{"formula": "AuNO2F6", "sg": "P2/m, no. 10", "case": "external pressure of 2 GPa", "xc": "r2SCAN+D3(BJ)", "length of lattice vector b [angstrom]": 5.451, "mass density [g/cc]": 4.961, "minimum distance from Au to its nearest neighbors [angstrom]": 1.903, "distance from gold to the furthest atom in its first coordination sphere [angstrom]": 1.906}
{"formula": "InGaAl2N4", "sg": "I-42m, no. 121", "case": "(001) biaxial strain, ε = +1.2%", "xc": "evGW0@r2SCAN", "calculated lowest direct bandgap [eV]": 3.333}
{"formula": "Al3SbAs2", "sg": "I-4m2, no. 119", "xc": "PET-OMat-S (machine-learned potential)", "Voigt–Reuss–Hill shear modulus [GPa]": 34.39, "Young's modulus (Voigt–Reuss–Hill average) [GPa]": 86.66, "c11 [GPa]": 113.2, "c12 [GPa]": 23.44, "c13 [GPa]": 44.34, "c33 [GPa]": 90.59}
{"formula": "CaSn3Se4", "sg": "Cmmm, no. 65", "xc": "PBEsol", "Voigt–Reuss–Hill shear modulus [GPa]": 29.13, "Young's modulus (Voigt–Reuss–Hill average) [GPa]": 74.26, "Hill-averaged Poisson ratio": 0.275, "longitudinal sound speed in the polycrystalline material [km/s]": 4.090, "shear sound speed (polycrystalline) [km/s]": 2.279, "elastic Debye temperature θ_D [K]": 253.9}